First-principles data

AlAs (aluminum arsenide), (110) facet, 18.1 Å thick film
functional: HSE06@PBE
calculated energy gap: 1.6 eV
lab value: bulk AlAs (zincblende, F-43m): band gap = 2.15 eV (298 K)

hexagonal MoPBr (#186), nanosheet, 1 monolayer
functional: HSE03
remark: doubtful: the step to a band edge, which was taken from another method's bands, may not hold here
calculated energy gap: 0.7 eV

In4Br3Cl, nanosheet
functional: PBE
calculated energy gap: 2.3 eV

rhombohedral Zn2PI (#160), nanosheet, number of layers: 4
functional: HSE06+D3(BJ)
remark: doubtful: the run may have ended in a false, metastable or unconverged electronic or spin state
calculated energy gap: 1.7 eV